Calculated properties

Compound & Space group & Method & Near-Fermi-level density of states (DOS, window half-width ≈ 0.2 eV) [states/eV per atom] & Average Fermi velocity [10⁵ m/s] \\
\hline
ZnHgAs & F-43m & DFT (PBEsol) & 0.569 & 7.335 \\